Computed values

Crystal  Symmetry  System  Theory  Remark  Result
cleavage of hydrogen from surface-bound Si2H6, with SiH3SiH2 and H both staying adsorbed, on NiSi2(111) terminated by silicon  -  -  harmonic transition-state theory on rev-vdW-DF2  this method missed its lab check on barriers  log10 of the forward rate constant in s⁻¹ at 200 °C 7.0; log10 of the forward rate constant in s⁻¹ at 300 °C 7.9; log10 of the forward rate constant in s⁻¹ at 400 °C 8.5; log10 kb (s⁻¹ per site, unit coverages) at 300 °C 1.8; log10 of the reaction probability per gas-surface collision at 300 °C -4.4
amorphous InGaZnO4  -  Ga atom (bonded to 4 O; 3.93 Å from the defect) at an O vacancy (charge 0; the missing O was bonded to 1 In, 1 Ga and 2 Zn; nearest metals Ga at 1.5 Å, Zn at 1.7 Å, In at 2.3 Å, Zn at 2.6 Å and Zn at 3.3 Å)  DFT (r2SCAN)  not checked against measurements; a learned potential made the glass; with the core hole its sign may differ  initial-state contribution to the Ga 1s binding energy shift from the average over Ga atoms in the defect-free film 0.28 eV; initial-state Ga 1s core-level shift (CLS) from the same atom's binding energy in the pristine structure -0.05 eV
Ti–Nb pair (neutral atoms, isolated)  -  lowest state found, φ defined by V(r) = (Z_1Z_2e²/4πε_0r)φ(r)  scalar-relativistic r2SCAN  not checked against measurements; r2SCAN's free Ti atom has a configuration that isn't the lowest in CCSD(T)  screening function at r = 0.9 Å 0.0124; screening function at r = 1 Å 0.00835; screening function at r = 1.1 Å 0.00552; screening function at r = 1.2 Å 0.00356; screening function at r = 1.3 Å 0.00218; screening function at r = 1.4 Å 0.00121
monoclinic HfO2  P21/c  Pd on Hf's site, net spin 0 μB at charge 0 and 1 μB at charge -1  DD-r2SCAN  such barriers missed their lab check, and real ones can be far lower  ΔEb for e⁻ capture (Marcus), initial charge state 0 1.45 eV
cubic yttrium oxide  Ia-3  Pt interstitial defect, optimal growth conditions for doping, Pt at 0 eV on a chemical-potential scale where the pure element is 0  r2SCAN with HSE06 band edges  a lower state may be missing; an unsure finite-size correction; not checked against measurements  ΔEf(q = +4) with the Fermi energy at the VBM -3.71 eV; ΔEf(q = +3) with the Fermi energy at the VBM -2.31 eV
vacant O site near the boundary between non-crystalline HfO2 and non-crystalline In3GaZn2O8  -  3-coordinated site (all Hf) in amorphous HfO2, 4.4 Å away from interface 1  hybrid DFT (HSE06)  one site in one model; one charge is only metastable; the defect moves or rebonds away from this site; not converged with the cell's size; a lower structure may be missing; this method missed its lab check; includes rebonding  mass-weighted atomic displacement on charge capture or emission, ΔQ (+2/0) 15.8 amu^½ Å
bare Ru(0001)  -  reaction Ta(NMe2)5 → Ta(NMe2)4* + NMe2* (dissociative adsorption), 1.01 nm² cell  transition-state theory on rev-vdW-DF2//r2SCAN+rVV10  r2SCAN+rVV10 missed its lab check on barriers; crowded by its periodic images  log10 k_ads→TS (k in s⁻¹) at 100 °C 8.1; log10 k_ads→TS (k in s⁻¹) at 200 °C 9.2; log10 k_ads→TS (k in s⁻¹) at 300 °C 9.9; log10 k_ads→TS (k in s⁻¹) at 400 °C 10.4
surface reaction C6H6(ads) → cyclo[CCHCHCHCHCH](ads) + H(ads) on Ir(211)  -  -  RPBE//rev-vdW-DF2  not checked against measurements  reaction energy E_rxn, non-interacting separate adsorbates 0.48 eV
AlN(0001), with three F for every four top Al atoms  -  etch step *AlF + *N + HF(g) + H2O(g) → *AlF-F + *N-H + H2O(g) (HF splitting its H-F bond over AlF and N, with H2O as the proton's relay), initial N–Al bond lengths of 1.91, 1.93, 1.94 and 1.95 Å for one N at the site, 1.00 nm² cell  r2SCAN+rVV10  other bonds change too; the polar slab has an unscreened field; the saddle covers only a later part of the step  change in the slab's outward dipole per simulation cell on going from the unreacted surface to the saddle point 0.08 e Å
alpha-quartz silica  P3_221  Fe interstitial defect, spin-polarized, total moment 3 μB at charge state +1 and 4 μB at charge state 0, not the lowest-energy structure but a metastable one at charge state 0  HISS  -  mass-weighted structural difference ΔQ = (Σ mi ΔR_i²)^½ between charge states +1 and 0 5.08 amu^½ Å; largest single-atom relaxation between charge states +1 and 0 0.54 Å
hydroxylated m-ZrO2(-111) with 4.5 bridging OH/nm²  -  reaction C3H9OSi* + H* → C3H10OSi at a full inhibitor layer of (dimethylamino)trimethylsilane (bound by SiMe3(NMe2) + H* → SiC3H9* + C2H7N; 3.0 per nm²), supercell area of 1.33 nm²  rev-vdW-DF2//r2SCAN+rVV10  r2SCAN+rVV10 missed its lab check on layers' densities and losses  activation energy Ea 0.47 eV; energy of reaction to the adsorbed products 0.46 eV; energy change of reaction, with the gaseous product released from the surface 1.71 eV; desorption energy E_des of the gas-phase product 1.25 eV
Zn and Zr co-doped wurtzite Al0.75Sc0.25N (2.08% and 2.08% of cation sites, respectively)  -  relaxed lattice parameters and positions (zero stress), one Al34Sc12ZrZnN48 SQS, no configurational averaging  r2SCAN+rVV10  -  stiffened longitudinal acoustic velocity along c 9.14 km s⁻¹
reactant complex of the gas-phase protolysis Ir(C2H4)2Cp + HCl → Ir(C2H4)2Cl + CpH  -  singlet state  ωB97M-V//ωB97X-D3(BJ)  not checked against measurements  enthalpy relative to the separated reactants at 298 K -31.0 kJ mol⁻¹
gas-phase dissociative ionization e⁻ + allyl → CH2=C=CH2⁺ + H + 2 e⁻  -  parent molecule: allyl radical  PBE0-D3(BJ)//ωB97X-D3(BJ)  not checked against measurements  thermochemical threshold at 0 K 11.88 eV
ZrC (zirconium carbide)  Fm-3m  (111) surface, 16.3 Å slab, with a stepped cut in a cell of 6.66 × 6.66 Å at 60°, for the outermost C atom  DFT (r2SCAN)  may depend on the slab's thickness; r2SCAN probably overstates the clean faces' magnetism  QTAIM atomic charge -0.92 e; shortest C-C interatomic distance 1.331 Å; site-resolved magnetic moment 0.00 μ_B
gas-phase dissociation pyrazole → C3H3N2 (SMILES C1=C[N]N=C1) + H  -  -  ωB97M-V//ωB97X-D3(BJ)  not checked against measurements  bond dissociation energy (BDE) at 0 K 4.65 eV
magnesium aluminate spinel  -  Na interstitial defect  hybrid DFT (HSE06)  a lower state may be missing; this method missed its lab check  most positive stable charge 1 e; lower end of the stable charge-state range 0.00 e
a Si dangling bond (backed by two Si and one Ge) with added H near the interface of HfO2/SiO2 on Si0.5Ge0.5(001) strained to Si  -  0.6 Å into the Si0.5Ge0.5 from interface 1, the upper (001) face of Si0.5Ge0.5 against SiO2  DFT (r2SCAN)  one site in one model; a lower structure may be missing; the same calculation in HSE06 missed its lab check  binding energy of H relative to a free H atom (positive if bound), charge state 0 before and after binding 3.46 eV; binding energy (BE) relative to gas-phase atomic H (EF − E_VBM = 0 in Si0.5Ge0.5, positive means bound) 3.46 eV; energy gain on capture of a neutral H atom from vacuum (Fermi level at the centre of the Si0.5Ge0.5 gap, positive if exothermic) 3.35 eV; BE w.r.t. free H atom (positive = bound, EF at Si0.5Ge0.5 CB edge) 3.14 eV
alpha-alumina  R-3c  complex of a H interstitial defect and a Mg atom occupying an Al lattice site, charge +2, C1 symmetry, atom: the defect's H, with 1 O as neighbours  DFT (r2SCAN)  -  H···A distance (A = nearest acceptor faced by O–H, here O) 1.69 Å; donor–acceptor distance d(O···O) for the closest acceptor faced by O–H 2.68 Å; angle at H between the donor O and the nearest acceptor (O) that the O-H group faces 171 deg
gaseous [GaCl2(OH)]2  -  -  PBE0-D3(BJ)  -  electric dipole moment 0.00 D; HOMO energy, E_HOMO -9.32 eV; theoretical energy difference between the LUMO and the HOMO 7.51 eV; zero-point energy (ZPE) 93.0 kJ mol⁻¹; absolute entropy at 298 K (standard state) 466 J/(mol K); harmonic ν̃ of the most intense IR band 930 cm-1
protolytic elimination of HF from TaF5 + H2O2 to form Ta(OOH)F4 in the gas phase  -  -  PBE0-D3(BJ)//ωB97X-D3(BJ)  the same calculation in ωB97M-V missed its lab check on activation energies; the saddle lies below the separated products  enthalpy of the singlet transition state relative to the separated reactants at 298 K 14.0 kJ mol⁻¹
elementary step SiBr3I* + * → SiBr2I* + Br* on tetragonal MoSi2(112) with Si termination  -  -  RPBE//rev-vdW-DF2  the top lies below the separated reactants or products  TS energy vs. gas-phase reactant 0.17 eV
deprotonation of aqueous HCO3⁻ to give CO3²⁻ and H⁺  -  ligand, in any protonation state: carbonate  r2SCAN-D4/SMD//B3LYP-D4 with no outer waters and a literature proton hydration energy  the same calculation in ωB97M-V/SMD missed its lab check; the method's mean absolute error on like measurements is 3.4 log units  pKa value at 25 °C 19.8
gas-phase ion-pair formation e⁻ + APTES → CH3CH2OSi(CH2CH2CH2)(OCH2CH3)2⁺ (rearranged) + NH2⁻ + e⁻  -  parent molecule: (3-aminopropyl)triethoxysilane  B2GP-PLYP-D3(BJ)//ωB97X-D3(BJ)  not checked against measurements  thermochemical threshold at 0 K 8.41 eV
P42/nmc Al:HfO2 (6.25% Al on the cation sublattice, 1.56% compensating V_O on the O sublattice, dopants filling adjacent (010) cation planes in sequence, indexed in the polar-phase cell)  -  Hf30Al2O63 supercell, zero stress  r2SCAN+rVV10  -  Q_Bader(Al), mean 2.57 e; Q_Bader(Hf), mean 2.74 e; Q_Bader(O), mean -1.39 e
Ne–Pd pair (neutral atoms, isolated)  -  lowest unrestricted SCF solution located  scalar-relativistic r2SCAN  -  expectation value of the S² operator with the atoms 0.2 Å apart 0.00; expectation value of the S² operator with the atoms 0.25 Å apart 0.00; expectation value of the S² operator with the atoms 0.3 Å apart 0.00; expectation value of the S² operator with the atoms 0.35 Å apart 0.00; expectation value of the S² operator with the atoms 0.4 Å apart 0.00; expectation value of the S² operator with the atoms 0.45 Å apart 0.00
(2×1)-reconstructed Si(100) carrying one H on every dimer atom  -  etch step H2O2(g) → H2O (near the surface, with no covalent bond to it) + O (on its neighbour Si and a further Si), with the surface's Si-Si parted (the first reaction of H2O2 near the Ge-Si back bond of (*Si)2(*SiH)GeH; Ge in place of the reacting Si atom), cell area 1.18 nm²  rev-vdW-DF2//r2SCAN+rVV10  r2SCAN+rVV10 missed its lab check on barriers; another bond may react more easily  intrinsic activation energy (relative to the adsorbed reactant) 0.58 eV; ETS − E_separated reactants 0.32 eV; reverse activation barrier, Ea,rev 4.98 eV; Ea,overall (largest rise from any state to a later one) 0.58 eV
bcc tantalum  -  H interstitial migration, path: the lowest for long-range travel  DFT-PBEsol  this method missed its lab check  activation volume for migration (positive when the barrier increases with pressure) 0.1 Å^3; lowest slope of migration energy vs. tensile biaxial strain in the (110) plane among hop orientations -38 meV/%; maximum ∂Em/∂ε_biax over orientations, (110) plane, tensile strain positive 7 meV/%; min. dE_m/dε over orientations (uniaxial stress ∥ [100], tensile ε > 0) -22 meV/%; largest (most positive) strain coefficient of the migration energy among orientations, under uniaxial tension along [100] 10 meV/%
HCO(ads) → CH(ads) + O(ads) on the Mo(321) surface  -  -  optB88-vdW//rev-vdW-DF2  not checked against measurements  reaction energy E_rxn, non-interacting separate adsorbates -1.57 eV
the gas-phase dissociative electron attachment e⁻ + SiH3(OPh) → SiH2(OPh) + H⁻  -  -  PBE0-D3(BJ)//ωB97X-D3(BJ)  not checked against measurements  thermochemical threshold at 0 K 3.14 eV
gas-phase dissociation Ru(OMe)3⁻ → Ru(OMe)2 + OCH3⁻  -  -  ωB97M-V//ωB97X-D3(BJ)  not checked against measurements; a ground state's spin is unsure  D(0 K) 2.65 eV
gaseous TiH3⁻  -  triplet, anion of: titanium trihydride  ωB97X-D3(BJ)  -  vibrational zero-point energy 0.320 eV